Simulation summary

3C-SiC(111) C face with a mixed CN/P (2:1) termination at a strain of −1%
functional: PBEsol
remark: counted from the hydrogen-terminated face
Δ(surface stress): -5.17 N/m